DFT results

transition-state theory on r2SCAN+rVV10 (no better than guessing on published processes) run on bare Si0.5Ge0.5(100), with buckled dimers (p(2×2)) versus amorphous SiO2 with 4.1 OH per nm², initial uptake of Si3H8 with no inhibitor, precursor at 10 Pa (remark: this method missed its lab check on sticking probabilities; first steps on ideal surfaces, not a film's selectivity; one patch of a glass that a learned potential made; the limits are for a further step that takes 1 s or no time; the slab has a lower form; this approach missed its lab check on selectivity) finished: lower limit of log10 of the uptake-rate selectivity for bare SiGe over SiO2 at 600 °C = 6.4, upper limit of log10 uptake-rate selectivity for bare SiGe over SiO2 at 600 °C = 8.4